Computed values

| Formula | Symmetry | Case | Functional | γ_surf [J/m^2] |
|---|---|---|---|---|
| Co2Pt3 | I4/mmm | (110) surface, 7.6 Å film | MEAM (force field) | 2.33 |
| Sr4IrPd | C2/c | (001) surface, 9.6 Å film | r²SCAN | 0.48 |
| LaY2Cu | P4/mmm | (110) surface, 9.9 Å film | r²SCAN | 0.88 |
| RaCrS2 | P4/nmm, #129 | (100) surface, t_film = 9.2 Å | r²SCAN | 0.66 |